1. La4Ti2Zn2Bi3AsO4 (space group Fmm2): hybrid DFT (HSE06) density of states within about 0.4 eV of the Fermi level 0.378 states/eV per atom
2. triclinic Au₂FeCoF₁₂ (space group P1̄): r²SCAN+rVV10 largest spin moment on one atom 4.167 μB, energy of mixing from AuCoF6 and AuFeF6 in the P-1 structure 0.652 meV/atom
3. tetragonal TaNbPd (space group P4/nmm), neutral Nb vacancy defect, relative to the pure elements, supercell of 24 atoms: r²SCAN+SOC (remark: doubtful: it includes the strain energy of another functional's geometry) formation energy 3.33 eV
4. CaTl2PbBr6 (space group R3): DFT (r2SCAN) shear modulus (Hill average) 5.90 GPa, Young's modulus (Hill average) 16.21 GPa, elastic constant C11 33.49 GPa, elastic constant C12 23.01 GPa, elastic constant C13 17.45 GPa, elastic constant C33 20.76 GPa
5. Co5Cu2 (space group C2/m): vdW-DF-C09 magnetic moment 1.10 μB/atom
6. NaSnBr3 (space group Cmc21), sheet, 1 layer: rVV10 electron affinity 4.27 eV
7. tetragonal Y₃ZrRh₄ (space group P4/mmm), neutral Zr vacancy defect, 32-site supercell: HISS density of states within about 0.4 eV of the Fermi level 0.347 states/eV per atom
8. Ca4MgS5 (space group Immm): SCAN (remark: doubtful: it includes the strain energy of another functional's geometry) formation energy -2.28 eV/atom
9. monoclinic SnSi₁₀C (space group Pm), P on the Si site (site 10 of 10), substitution level 1/40: DFT (PBEsol) substitution energy -0.24 eV
10. monoclinic HfTi₅V₂N₄ (space group Pm), neutral N self-interstitial, 36-site supercell: DFT (PBEsol) density of states within about 0.4 eV of the Fermi level 0.549 states/eV per atom
11. monoclinic La₂Ru₂Al (space group C2/c): DFT (PBEsol) volume 21.3 Å³/atom
12. orthorhombic ZnSiN₂, Sb on the N site (site 2 of 2), substitution level 1/16: PET-OMat-S (machine-learned potential) substitution energy 6.55 eV